HISS + one-dimensional multiphonon theory with HSE06 coupling gives a Si(N) center in wurtzite GaN in #186 (net spin moment: 1 μB for charge +2, 2 μB for charge +1, metastable defect configuration for charge +1) (remark: it has rearranged away from the named sites; one charge is never the lowest (negative U); the same atoms are lower as another defect; from an extrapolated curve; such values missed their lab check badly, and real capture can be far faster) a direct NMP electron capture cross section, 300 K, charge state +2 of 7e-14 cm².

HSE06 + one-dimensional multiphonon theory predicts that a Pt(Ge) center in α-Ge (spin-polarized, total moment 0 μB at charge state 0 and 1 μB at charge state -1) (remark: the spin is unsure; the carrier changes its orbital on the way; from an extrapolated curve; such values missed their lab check badly, and real capture can be far faster) has a direct NMP electron capture cross section, 300 K, charge state 0 of 2.3e-17 cm², a direct NMP electron capture cross section, 150 K, charge state 0 of 6e-19 cm², a direct NMP electron capture cross section, 450 K, charge state 0 of 1e-16 cm², a direct multiphonon rate coefficient for electron capture at room temperature into the defect with initial charge q = 0 of 5.8e-10 cm³/s and an activation energy of the electron capture cross-section near 300 K, charge state 0 of 0.11 eV.

DD-r2SCAN + one-dimensional multiphonon theory with HSE06 coupling gives a Re(Si) center in 4H-SiC (quasi-cubic Si site, spin moment 2 μB in charge state +1 and 1 μB in charge state 0) (remark: other routes probably dominate; depends on where the coupling is taken; such values missed their lab check badly, and real capture can be far faster) a direct NMP electron capture cross section, 300 K, charge state +1 of 4.2e-20 cm².

HISS + one-dimensional multiphonon theory with HSE06 coupling gives a F(i)-H(i) pair in monoclinic HfO2 (net spin moment: 1 μB for charge -1, 0 μB for charge -2, metastable defect configuration for charge -1) (remark: one charge is never the lowest (negative U); the pair isn't bound at some charges; the host also self-traps holes; other routes probably dominate; near or past the s-wave limit, so it only shows fast capture; depends on where the coupling is taken; such values missed their lab check badly, and real capture can be far faster) a hole capture cross section by direct multiphonon emission at room temperature for the defect in charge state -2 of 4.7e-18 cm².

r2SCAN + one-dimensional multiphonon theory with HSE06 coupling predicts that an Au(Ga) center in InGaZnO4 in #10 (cation-ordered structure, total magnetic moment 1 μB for q = +1 and 0 μB for q = 0) (remark: other routes probably dominate; such values missed their lab check badly, and real capture can be far faster) has a direct NMP electron capture cross section, 300 K, charge state +1 of 2e-19 cm² and a hole capture cross section by direct multiphonon emission at room temperature for the defect in charge state 0 of 2.5e-20 cm².

HSE06 + one-dimensional multiphonon theory gives an As(Si)-Vac(Si) pair in diamond cubic Si (spin-polarized, total moment 1 μB at charge state 0 and 0 μB at charge state -1) (remark: the spin is unsure; such values missed their lab check badly, and real capture can be far faster) a direct NMP electron capture cross section, 300 K, charge state 0 of 4.6e-14 cm², a direct NMP electron capture cross section, 150 K, charge state 0 of 3.6e-14 cm², a direct NMP electron capture cross section, 450 K, charge state 0 of 5.1e-14 cm², a direct multiphonon rate coefficient for electron capture at room temperature into the defect with initial charge q = 0 of 9.4e-07 cm³/s and an activation energy of the electron capture cross-section near 300 K, charge state 0 of 0.01 eV.

r2SCAN + one-dimensional multiphonon theory with HSE06 coupling gives a Cr(Si) center in zincblende SiGe in #216 (ordered compound, not a random alloy, M_tot(q = 0) = 2 μB, M_tot(q = -1) = 3 μB) (remark: may be a broken-symmetry spin state; the carrier changes its orbital on the way; from an extrapolated curve; other routes probably dominate; such values missed their lab check badly, and real capture can be far faster) a direct NMP electron capture cross section, 300 K, charge state 0 of 5.8e-16 cm² and a hole capture cross section by direct multiphonon emission at room temperature for the defect in charge state -1 of 8.8e-21 cm².

HSE06 + one-dimensional multiphonon theory predicts that an Ir(Si) center in beta-Si3N4 in #176 (net spin moment: 1 μB for charge -2, 0 μB for charge -3, metastable defect configuration for charge -2) (remark: the spin is unsure; one vibration describes it poorly; the repulsion is overstated; depends on where the coupling is taken; such values missed their lab check badly, and real capture can be far faster) has a direct NMP electron capture cross section, 300 K, charge state -2 of 3.5e-20 cm², a direct NMP electron capture cross section, 150 K, charge state -2 of 9.6e-22 cm², a direct NMP electron capture cross section, 450 K, charge state -2 of 2.1e-19 cm², a direct multiphonon rate coefficient for electron capture at room temperature into the defect with initial charge q = -2 of 4.9e-13 cm³/s and an activation energy of the electron capture cross-section near 300 K, charge state -2 of 0.12 eV.